Q: What does LDA give for ordered Cs0.25K0.25Na0.5HgP in I4mm, no. 107 (remark: doubtful: it includes the strain energy of another functional's geometry)?
A: The formation energy is -0.1 eV/atom.

Task: estimate the HSE06 result for Cd2GeInSr in I4mm, no. 107 (remark: doubtful: it includes the strain energy of another functional's geometry).
Answer: formation energy -0.3 eV/atom

Q: What does r²SCAN give for Al3MnNi2Y3 in P-62m, no. 189?
A: The formation energy is -0.5 eV/atom.

Task: estimate the PBEsol result for ordered AuAl0.5Ga0.5Se2 in I-4, no. 82.
Answer: formation energy -0.4 eV/atom

Task: estimate the rev-vdW-DF2 result for S2Se2Sn3Te2 in P3m1, no. 156.
Answer: formation energy -0.3 eV/atom

Q: What does PBEsol give for C2N2Te3 in Pnma, no. 62 (remark: doubtful: it includes the strain energy of another functional's geometry)?
A: The formation energy is 0.6 eV/atom.

Q: What does PBEsol give for La2NiO6Ti in R-3, no. 148 (remark: not the ground state)?
A: The formation energy is -2.9 eV/atom.

Q: What does PBEsol give for LaNiRuSi2 in P4/nmm, no. 129?
A: The formation energy is -0.8 eV/atom.

Task: estimate the r²SCAN result for La2Pd2Sn in P4/mbm, no. 127.
Answer: formation energy -1.0 eV/atom

Task: estimate the rev-vdW-DF2 result for LaNa3Se3 in R-3 (remark: doubtful: it includes the strain energy of another functional's geometry).
Answer: formation energy -1.4 eV/atom

Q: What does HSE06 give for Ba2FeH6 in Fm-3m, no. 225?
A: The formation energy is -0.5 eV/atom.

Q: What does r²SCAN give for Na2SeCl2Br4 in I4/m?
A: The formation energy is -1.0 eV/atom.

Q: What does SevenNet-l3i5 (machine-learned potential) give for As2In5N3 in I4/mmm, no. 139?
A: The formation energy is 0.4 eV/atom.

Task: estimate the PBEsol result for LaPdSn2 in Cmcm.
Answer: formation energy -0.8 eV/atom

Task: estimate the r²SCAN+D3(BJ) result for AsCl2H5 in Imm2, no. 44.
Answer: formation energy -0.2 eV/atom

Task: estimate the mBEEF result for S3V2 in R-3c, no. 167.
Answer: formation energy -0.9 eV/atom